DFT results

CCSD(T)//ωB97X-D3(BJ) run on gas-phase dissociation ZnEt(OSiH3) → Zn(OSiH3) + C2H5 (remark: not checked against measurements) finished: bond cleavage energy at 0 K = 3.14 eV
r2SCAN-D4//ωB97X-D3(BJ) run on the gas-phase dissociation Si2F6 → SiF3SiF2 + F, parent molecule: hexafluorodisilane (remark: not checked against measurements) finished: bond cleavage energy at 0 K = 6.68 eV
B2GP-PLYP-D3(BJ)//ωB97X-D3(BJ) run on unimolecular decomposition of ZnCl(OH)(g) to Zn(OH)(g) and Cl(g) (remark: not checked against measurements) finished: bond cleavage energy at 0 K = 4.41 eV
B2GP-PLYP-D3(BJ)//ωB97X-D3(BJ) run on gas-phase dissociation Rh(acac)(CO) → Rh(CO) + acac, acac: acetylacetonato (remark: not checked against measurements) finished: bond cleavage energy at 0 K = 3.50 eV
ωB97M-V//ωB97X-D3(BJ) run on the gas-phase dissociation Al(SiH3)2 → Al(SiH3) + SiH3 (remark: not checked against measurements) finished: bond cleavage energy at 0 K = 1.54 eV
PBE0-D3(BJ)//ωB97X-D3(BJ) run on the gas-phase dissociation Cu(nacnac)(CO) → Cu(CO) + nacnac, nacnac: N,N'-dimethyl-2,4-pentanediiminato (remark: not checked against measurements) finished: bond cleavage energy at 0 K = 4.31 eV
r2SCAN-D4//ωB97X-D3(BJ) run on P2H4 → PH2 + PH2 (gas phase), parent molecule: diphosphane (remark: not checked against measurements) finished: bond cleavage energy at 0 K = 2.27 eV
PBE0-D3(BJ)//ωB97X-D3(BJ) run on unimolecular decomposition of TaOBr(g) to TaBr(g) and O(g) (remark: not checked against measurements; a ground state's spin is unsure) finished: bond cleavage energy at 0 K = 8.03 eV
ωB97M-V//ωB97X-D3(BJ) run on unimolecular decomposition of CrOF2(g) to CrF2(g) and O(g) (remark: not checked against measurements; unsure, as CCSD(T) disagrees) finished: bond cleavage energy at 0 K = 4.58 eV
B2GP-PLYP-D3(BJ)//ωB97X-D3(BJ) run on gas-phase dissociation GeHMeCl2 → GeMeCl2 + H (remark: not checked against measurements) finished: bond cleavage energy at 0 K = 3.35 eV
PBE0-D3(BJ)//ωB97X-D3(BJ) run on gas-phase dissociation AlCl2(NHMe) → AlCl2 + NHMe (remark: not checked against measurements) finished: bond cleavage energy at 0 K = 4.04 eV
PBE0-D3(BJ)//ωB97X-D3(BJ) run on gas-phase dissociation TaCl5(SMe2) → TaCl4(SMe2) + Cl (remark: not checked against measurements) finished: bond cleavage energy at 0 K = 3.61 eV
ωB97M-V//ωB97X-D3(BJ) run on the gas-phase dissociation FeOF2 → FeF2 + O (remark: not checked against measurements; unsure, as CCSD(T) disagrees; the double hybrid and the other functionals disagree) finished: bond cleavage energy at 0 K = 1.85 eV
PBE0-D3(BJ)//ωB97X-D3(BJ) run on gas-phase dissociation BCl3(PMe3) → BCl3 + PMe3 (remark: not checked against measurements) finished: bond cleavage energy at 0 K = 1.41 eV
r2SCAN-D4//ωB97X-D3(BJ) run on gas-phase dissociation Si(NMe2)3(OH) → Si(NMe2)3 + OH (remark: not checked against measurements) finished: bond cleavage energy at 0 K = 5.44 eV
ωB97M-V//ωB97X-D3(BJ) run on gas-phase dissociation AcOtBu → OtBu + CH3CO, parent molecule: tert-butyl acetate (remark: not checked against measurements) finished: bond cleavage energy at 0 K = 4.19 eV
ωB97M-V//ωB97X-D3(BJ) run on gas-phase dissociation GeCl2(NMe3) → GeCl(NMe3) + Cl (remark: not checked against measurements) finished: bond cleavage energy at 0 K = 4.20 eV
CCSD(T)//ωB97X-D3(BJ) run on unimolecular decomposition of ZrCl2(NH2)(g) to ZrCl(NH2)(g) and Cl(g) (remark: not checked against measurements; a ground state's spin is unsure) finished: bond cleavage energy at 0 K = 5.46 eV
B2GP-PLYP-D3(BJ)//ωB97X-D3(BJ) run on gas-phase dissociation MoO2(NEt2) → MoO2 + NEt2 (remark: not checked against measurements) finished: bond cleavage energy at 0 K = 4.04 eV
PBE0-D3(BJ)//ωB97X-D3(BJ) run on gas-phase dissociation AsMe2(SMe) → AsMe(SMe) + CH3 (remark: not checked against measurements) finished: bond cleavage energy at 0 K = 2.50 eV
r2SCAN-D4//ωB97X-D3(BJ) run on the gas-phase dissociation SOF2 → SF2 + O (remark: not checked against measurements) finished: bond cleavage energy at 0 K = 5.77 eV
B2GP-PLYP-D3(BJ)//ωB97X-D3(BJ) run on gas-phase dissociation HfCl4(PMe3) → HfCl4 + PMe3 (remark: not checked against measurements) finished: bond cleavage energy at 0 K = 1.20 eV
B2GP-PLYP-D3(BJ)//ωB97X-D3(BJ) run on gas-phase dissociation Sn(iPr)(NMe2)2 → Sn(NMe2)2 + iPr (remark: not checked against measurements) finished: bond cleavage energy at 0 K = 0.58 eV
ωB97M-V//ωB97X-D3(BJ) run on unimolecular decomposition of GeOCl2(g) to GeOCl(g) and Cl(g) (remark: not checked against measurements) finished: bond cleavage energy at 0 K = 3.28 eV
r2SCAN-D4//ωB97X-D3(BJ) run on unimolecular decomposition of BHBr2(g) to BBr2(g) and H(g) (remark: not checked against measurements) finished: bond cleavage energy at 0 K = 4.16 eV
CCSD(T)//ωB97X-D3(BJ) run on dissociation of gaseous C2F5Br into CF2Br and CF3, parent molecule: bromopentafluoroethane (remark: not checked against measurements) finished: bond cleavage energy at 0 K = 3.98 eV
r2SCAN-D4//ωB97X-D3(BJ) run on unimolecular decomposition of WHF3(g) to WF3(g) and H(g) (remark: not checked against measurements; a ground state's spin is unsure) finished: bond cleavage energy at 0 K = 2.86 eV
B2GP-PLYP-D3(BJ)//ωB97X-D3(BJ) run on the gas-phase dissociation acnac → CH3CCHC(O)CH3 + NMe, parent molecule: the neutral radical of the 4-methylamino-3-penten-2-onato ligand (remark: not checked against measurements) finished: bond cleavage energy at 0 K = 3.93 eV
PBE0-D3(BJ)//ωB97X-D3(BJ) run on gas-phase dissociation MoCp2(OH)2 → MoCp2(OH) + OH (remark: not checked against measurements) finished: bond cleavage energy at 0 K = 2.87 eV
r2SCAN-D4//ωB97X-D3(BJ) run on gas-phase dissociation GeMe2(NH2)2 → GeMe2(NH2) + NH2 (remark: not checked against measurements) finished: bond cleavage energy at 0 K = 3.46 eV
r2SCAN-D4//ωB97X-D3(BJ) run on gas-phase dissociation Ni(CO)3(PMe3) → Ni(CO)3 + PMe3 (remark: not checked against measurements) finished: bond cleavage energy at 0 K = 1.65 eV
r2SCAN-D4//ωB97X-D3(BJ) run on the gas-phase dissociation Ru(acac)(CO) → Ru(CO) + acac, acac: acetylacetonato (remark: not checked against measurements) finished: bond cleavage energy at 0 K = 3.89 eV